Computed values

The reaction La-O + H2S → La-SH + H-O of one molecule with one La-O bond in La2Si2O7 glass (at one 2.41 Å La–O bond chosen for a low-energy transition state, attacked La bonded to 7 O, leaving O bonded to 1 Si and 2 La at 97° and 121° to that bond, in the product) was studied in r2SCAN+rVV10 (remark: a learned potential made the glass; other bonds change too; the attacked bond doesn't fully break), where its Bader charge of the attacked La equals 2.23 e, its Bader charge of the leaving O equals -1.48 e, its Bader charge of the molecule's S equals -0.61 e and its Bader charge of the transferred H equals 0.60 e. Within r2SCAN+rVV10, the reaction La-O + CH3OH → La-OCH3 + H-O of one molecule with one La-O bond in amorphous LaAlO3 (at one 2.64 Å bond picked as typical, with the attacked La bonded to 7 O, and the leaving O to 2 Al and 1 La at angles of 92° and 113° to the bond, at the transition state) (remark: a learned potential made the glass; other bonds change too; the attacked bond doesn't fully break) is found to have a Bader charge of the attacked La of 2.12 e, a Bader charge of the leaving O of -1.52 e, a Bader charge of the molecule's O of -1.29 e and a Bader charge of the transferred H of 0.66 e.